Simulation summary

Formula & Space group & Theory & Result \\
\hline
rhombohedral Pb$_3$S$_2$I$_2$ & No. 166 & r2SCAN+rVV10 & formation enthalpy -0.7 eV atom⁻¹ \\
Bi2SeS2 & P-3m1 & DFT (r2SCAN) & volumetric mass density 6.52 g/cm^3; formation energy with respect to competing phases 38 meV atom⁻¹; crystal binding energy relative to isolated atoms 2.99 eV atom⁻¹ \\